Calculated properties

| Compound | Symmetry | Functional | Highest principal index of refraction | Maximum principal value of the tantalum Born effective charge tensor [e] |
|---|---|---|---|---|
| F3STa | No. 71 | derived from perturbation theory for the dielectric response (r2SCAN) | 4.37 | 17.10 |